- KSi$_{2}$N$_{3}$ (space group C2/c, no. 15): an optimally tuned hybrid (PBE-based) calculated excess of the least direct gap over the band gap, by the optimally tuned hybrid 0.09 eV, tuned share of exact exchange at short range 28.9 %, spread of the Wannier function that it's tuned on 1.46 Å²